monoclinic HfO2 (space group P21/c), Si on Hf's site next to Sn on Hf's site, charge +1, spin 1/2, about C1 symmetry, nucleus: O with 1 O at 2.14 Å and 3 Hf at 2.14 to 2.18 Å, with the most spin | r2SCAN on HSE06 geometries | oxygen-17 quadrupole coupling constant (QCC) -8.01 MHz | spin density integrated over the atom's Voronoi cell 0.565 electrons
hexagonal AlNTi2 (space group P6_3/mmc), platinum at an interstitial site (Pt(i)) | optB86b-vdW on r2SCAN geometries (remark: not checked against measurements) | solution energy of Pt relative to bulk Pt 0.28 eV
gaseous P(OMe), name: methoxophosphorus | binary-encounter-Bethe (BEB) theory on Hartree-Fock orbitals with an ωB97M-V threshold (remark: this method missed its lab check) | maximum total ionisation cross section by electron impact 7.60 Å²
CH3C(O)CC(CH3)O adsorbed on the O-precovered (5.9 nm⁻²), Al/Rh-terminated RhAl(110) surface, periodic surface cell of 1.01 square nanometres | RPBE//rev-vdW-DF2 (remark: the same calculation in rev-vdW-DF2 missed its lab check on clean surfaces; the surface itself rearranges) | E_f [CH4(g)/H2O(g)/H2(g) reference] 6.44 eV | adsorption energy relative to that on the clean surface (positive = destabilized) 0.05 eV
monoclinic zirconia (space group P2_1/c), vacant oxygen site complexed with zirconium-site magnesium (Va(O)–Mg(Zr)), charge -1, spin 1/2, on the O site with 3 Zr at a mean 2.09 Å, about C1 symmetry, nucleus: Zr with 6 O at 2.04 to 2.26 Å, with the most spin | HSE06 (remark: hardly checked against measurements for such a metal; much of the isotropic part may be the PAW potential's error; the isotropic part is numerically unsure by about 3 MHz; the orbital term is left out, and may be large; the isotropic part lacks core polarization) | ⁹¹Zr hyperfine interaction tensor eigenvalue closest to zero -73.4 MHz | ⁹¹Zr hyperfine interaction tensor eigenvalue of second-largest magnitude -88.0 MHz | largest-magnitude principal value of the ⁹¹Zr hyperfine tensor -128 MHz
a shorted capacitor of polar (Pca21) HfO2 (001) between Rh(111) electrodes, 8 cation planes thick, fcc Rh strained to fit the film, abrupt single-domain model, polarization counted from cubic fluorite | r2SCAN+rVV10 (remark: this method missed its lab check; the electrode is strained by up to 5.8%; includes any change in the interface's bonding) | ΔΦB for electrons (P away from electrode − P toward electrode) -0.70 eV | effective electrode screening length (λ_eff) -0.050 Å
the product complex of the gas-phase abstraction VOCl3 + CH3 → VOCl2 + CH3Cl, doublet | PW6B95-D3(BJ)//ωB97X-D3(BJ) (remark: not checked against measurements) | ΔH(298 K) relative to separated reactants -131.5 kJ/mol
zircon-type hafnium silicate, vacant oxygen site complexed with silicon-site phosphorus (Va(O)–P(Si)), charge +1, atom: O with 1 P at 1.60 Å and 2 Hf at 2.27 Å, 1.6 Å from the defect | PBEsol ΔSCF on r2SCAN geometries (remark: such values missed their lab check) | O 1s core-level shift relative to the perfect crystal 0.60 eV
NH4⁺-assisted cleavage by F⁻ of the Si–N bond in a Si(CH2SiH3)(OH)2-NHSiH3 cluster representing SiCN in water, 1 M pre-complexed etchant, +3 explicit H2O, associative route | PBE0-D3(BJ)/SMD//B3LYP-D4 (remark: this method missed its lab check; the change with temperature is unreliable; ωB97M-V's Si-N barriers are far below those from measured etch rates) | log10 of the Eyring rate constant per bond (s⁻¹) at 80 °C and 1 M preassociated etchant 3.2
pre-reactive complex for gas-phase ligand exchange between WH2Cl4 and AlH3 to form WH3Cl3 and AlH2Cl, total electron spin 0 | ωB97X-D3(BJ) | d(Al–Cl) for the bond formed by the reaction 3.43 Å | Mayer bond order for the aluminum–chlorine bond established in the course of the reaction 0.00
amorphous gallium zinc oxide with an atomic Ga:Zn ratio of 1:2, H atom (neighbours Ga at 1.68 Å (which has 4 O), Zn at 1.93 Å (3 O); nearest O at 2.60 and 2.66 Å) at an O vacancy holding one H (charge 0; as H on metal; the missing O was bonded to 1 Ga and 3 Zn; nearest metals Ga at 2.0 Å, Zn at 2.0 Å, Zn at 2.5 Å, Zn at 2.5 Å and Zn at 2.8 Å) | r2SCAN (remark: a learned potential made the glass; this form is never the stable one in HSE06) | s-channel spin population in the atom's projector augmented-wave sphere 0.012 electrons
amorphous In-Ga oxide (In:Ga = 1:5), O atom (bonded to 3 Ga; 2.98 Å from the defect) at an O vacancy holding one H (charge -1; as H on metal; the missing O was bonded to 1 In and 2 Ga; nearest metals Ga at 1.6 Å, Ga at 2.0 Å, In at 2.2 Å, Ga at 3.3 Å and Ga at 3.3 Å) | r2SCAN (remark: such values missed their lab check; a learned potential made the glass; metals trap two of the electrons, and in HSE06 such forms are almost never as stable as charge +1) | ¹⁷O QCC (C_Q) 4.92 MHz | EFG asymmetry parameter η 0.35
cubic Al3InP4 (space group P-43m), phosphorus-site iodine (I(P)), chemically ordered alloy | r2SCAN | minimum I–Al interatomic distance in charge state 0 2.75 Å | off-center displacement of I (charge state 0) 0.18 Å
amorphous indium gallium oxide with an atomic In:Ga ratio of 1:2, O atom (of a hydroxyl; neighbours Ga at 1.87 Å (which has 4 O), Ga at 1.88 Å (4 O); H at 1.089 Å; 1.09 Å from the defect) at interstitial H (charge -1; as a hydroxyl; nearest metals Ga at 2.4 Å, Ga at 2.4 Å, Ga at 2.5 Å, Ga at 2.7 Å and In at 2.9 Å) | r2SCAN (remark: such values missed their lab check; a learned potential made the glass; metals trap two of the electrons, and in HSE06 such forms are almost never as stable as charge +1; includes a lasting rearrangement of the glass) | ¹⁷O QCC (C_Q) 5.46 MHz | EFG asymmetry parameter η 0.14
gallium arsenide (GaAs), arsenic-site selenium complexed with arsenic-site carbon (Se(As)–C(As)), defect charge 0, Cs point symmetry | HSE06 at r2SCAN's lattice | mean bond length d_C–Ga from the defect C to its 4 nearest Ga atoms (64-atom host supercell, 1×1×1 k-mesh) 2.047 Å
amorphous In-Ga oxide (In:Ga = 1:1), O atom (bonded to 2 In and 1 Ga; 2.44 Å from the defect) at interstitial H (charge -1; as a hydroxyl; nearest metals In at 2.5 Å, In at 2.5 Å, In at 2.6 Å, In at 2.8 Å and Ga at 3.0 Å) | r2SCAN (remark: not checked against measurements; a learned potential made the glass; metals trap two of the electrons, and in HSE06 such forms are almost never as stable as charge +1; includes a lasting rearrangement of the glass; without the cell's charged background, about 0.2 eV higher per unit of positive charge; with the core hole its sign may differ) | O 1s binding energy shift in the initial-state approximation, relative to the O mean in the pristine film -0.74 eV | change in the atom's initial-state O 1s binding energy on introducing the defect 0.10 eV
aluminum nitride (AlN), nitrogen-site sulfur complexed with nitrogen-site sulfur (S(N)–S(N)), global-minimum configuration found for each charge state | r2SCAN (remark: not checked against measurements) | defect relaxation volume for q = 0 28.7 Å^3 | formation energy sensitivity to equibiaxial tensile strain in the (001) plane for the defect with charge 0, ∂E_form/∂ε -468 meV/% | dE_f/dε for uniaxial stress ∥ [100] (ε > 0 in tension, q = 0, min. over orientations) -204 meV/% | highest slope of formation energy vs. tensile strain among defect orientations, uniaxial stress along [100], charge 0 -136 meV/%
cadmoselite (cadmium selenide), gold at an interstitial site (Au(i)), Δμi = 0 for all elements, relative to the elemental phases | r2SCAN+rVV10 with HSE06 band edges (remark: a lower state may be missing; not checked against measurements) | defect formation energy at mid-gap 1.02 eV | most stable charge state with the Fermi level at midgap 1 e
bare α-quartz SiO2(0001) closed by siloxane bridges, etch step (*O)SiF3 + H2O(g) → *OH + SiF3(OH)(g) (H2O breaking the last Si-O back bond; once the site has reacted with 3 HF), lateral cell size: 1.44 nm² | r2SCAN+rVV10 (remark: charges from the smooth valence density) | Bader charge on the reacting Si in the TS 3.29 e | Bader charge on the reacting H in the TS 0.68 e
heavily O-doped GaAlAs2 (P-4m2) with 3.12% substitution on the As sublattice (6.8×10²⁰ cm⁻³), chemically ordered alloy, supercell of neutral dopants, lattice constants from undoped r2SCAN, m dopant site, SOC not included | r2SCAN (remark: not checked against measurements; another form is close in energy, and other methods may prefer it) | Γ-valley energy relative to the conduction band minimum in the undoped host 0.074 eV | energy of the conduction-band valley on the Γ→M line at 0.94 of its length relative to the CB minimum, undoped host 0.304 eV
amorphous gallium zinc oxide with an atomic Ga:Zn ratio of 5:1, Ga atom (neighbours O at 1.82, 1.86, 1.90 and 1.94 Å; nearest metal Ga at 2.94 Å; 2.2 Å from the defect) at an O vacancy (charge +2; the missing O was bonded to 3 Ga; nearest metals Ga at 2.2 Å, Ga at 2.3 Å, Ga at 2.4 Å, Ga at 2.9 Å and Ga at 3.3 Å) | LAK ΔSCF on r2SCAN geometries (remark: not checked against measurements; a learned potential made the glass; without the cell's charged background, about 0.2 eV higher per unit of positive charge) | ΔBE(Ga 2p) relative to the Ga mean in the defect-free film 0.50 eV
otherwise clean Si0.25Ge0.75(001)-2×1, band of the bend of SiH bonded to two Ge and Si (mixed with the bend of SiH bonded to three Ge; the higher in wavenumber of 2 such; one mode per cell) at the reacting site before the step H* + H* → H2(g) (at neighbouring atoms of two dimers in one row (Si-H and Si-H)), 2.5 nm² cell | PBEsol | ω_harm 577 1/cm
diffusion of the pair of substitutional Ru and a vacancy on Al sites in bulk θ-CuAl2 | PBEsol (remark: not checked against measurements) | activation energy for migration 1.14 eV
SiCl3OCH(CH3)2(ads) → SiCl2OCH(CH3)2(ads) + Cl(ads) on Ti5Si3(0001) with mixed Si/Ti termination | harmonic transition-state theory on RPBE//rev-vdW-DF2 (remark: the program warned about an electronic state; an earlier saddle may be higher; further bonds break past the saddle) | lg(k_fwd/s⁻¹) at 200 °C 13.0 | lg(k_fwd/s⁻¹) at 300 °C 13.0 | lg(k_fwd/s⁻¹) at 400 °C 12.9 | lg(k_rev/s⁻¹) at 300 °C, site-normalised, unit coverages -5.0 | log10 of the reactive uptake coefficient per gas-surface collision at T = 300 °C 0.0
polar orthorhombic (Pca21) ZrO2 with Ti on 12.5% of the cation sites, (111) film at +2% biaxial strain, one quasi-random Zr28Ti4O64 cell, uniform polarization reversal through the tetragonal structure | r2SCAN (remark: the same calculation in r2SCAN+rVV10 missed its lab check; the polar phase is strongly distorted; real films switch at far lower fields) | intrinsic Ec from the steepest slope of the path (forward) 5.8 MV/cm | intrinsic coercive field for backward switching, from the steepest slope of the energy path 3.9 MV/cm
Ru(10-10) with 4.4×10¹⁴ cm⁻² F adsorbed on the terrace, etch step *RuO3 + *F → RuO3F(g) (the Ru is an adatom, and takes F from the terrace), in-plane supercell area: 0.92 nm2 | rev-vdW-DF2//r2SCAN+rVV10 (remark: not checked against measurements; its electronic state is in doubt; r2SCAN+rVV10's magnetism here may be an artefact; the open-shell product is less sure; the saddle may be that of another motion) | effective barrier including desorption, defined as the largest rise from any state to a later state 6.39 eV
wurtzite GaN (space group P63mc), interstitial N next to interstitial N, charge +1, C1 symmetry, atom: the other of the defect's two N, with 2 N and 1 Ga as neighbours | r2SCAN | largest principal self-force constant with all other atoms frozen 55.8 eV/Å² | on-site IFC (intermediate axis, other atoms fixed) 42.5 eV/Å² | self-force constant along the softest principal axis with the rest of the lattice frozen 6.06 eV/Å²
surface reaction Si2Cl6* → SiCl2SiCl3* + Cl* over CoSi(100) (Co/Si termination) at an iPr-amd coverage of 1.3 per nm², 1.56 nm² cell, iPr-amd: N,N'-diisopropylacetamidinate | harmonic transition-state theory on r2SCAN+rVV10//rev-vdW-DF2 (remark: the same calculation in rev-vdW-DF2 missed its lab check on clean surfaces' barriers; the slab's lower magnetic state isn't used; may be too fast, as any rise to the separated fragments isn't counted) | lg(k_fwd/s⁻¹) at 200 °C 11.4 | lg(k_fwd/s⁻¹) at 300 °C 11.6 | lg(k_fwd/s⁻¹) at 400 °C 11.7 | base-10 logarithm of the reaction probability per incident gas molecule at 300 °C, if not blocked by the layer 0.0
beta-Ga2O3 (space group C2/m), Be on Ga's site next to Ca on Ga's site, charge -1, spin 1/2, on the Ga site with 4 O at a mean 1.84 Å and the Ga site with 6 O at a mean 2.00 Å, about C1 symmetry, nucleus: Ca with 6 O at 2.15 to 2.35 Å, part of the defect, 2.33 Å from the atom with the most spin | HSE06 | calcium-43 NQCC -3.97 MHz | EFG asymmetry parameter η 0.31 | spin density integrated over the atom's Voronoi cell -0.001 electrons | net s-electron spin within the atom's projector augmented-wave sphere -0.001 electrons | d-orbital spin population in the atom's PAW sphere -0.001 electrons
aqueous conversion of [Pb(C4H3O6)(H2O)2]⁻ (square pyramidal, singlet, ligand bound by 1 alcohol O, 1 alcohol OH and 1 carboxyl O, protonated at coordinated alcohol O) to [Pb(C4H3O6)(H2O)2]⁻ (square pyramidal, singlet, ligand bound by 1 alcohol O and 2 carboxyl O, protonated at alcohol O), ligand, in any protonation state: L-tartrate | ωB97M-V/SMD//B3LYP-D4 with 12 explicit outer waters and a learned potential's vibrations (remark: not checked against measurements; unsure by about 10 kJ/mol) | standard-state Gibbs free energy change (25 °C) 4.0 kJ/mol
Ni(CO)3 surface species on a Ni2Al3(10-11) slab with aluminum termination | r2SCAN+rVV10//rev-vdW-DF2 (remark: the same calculation in rev-vdW-DF2 missed its lab check; a bond is so stretched that an adsorbate may be little more than its pieces; some starts fell apart, so it may be short-lived) | formation energy referenced to solid Ni and gas-phase CH4, H2O and H2 4.53 eV
tetragonal Al2AsSb (space group P-4m2), aluminum-site magnesium (Mg(Al)), chemically ordered alloy | r2SCAN+rVV10 (remark: this charge state isn't settled) | minimum Mg–As interatomic distance in charge state 0 2.56 Å | off-center displacement of Mg (charge state 0) 0.17 Å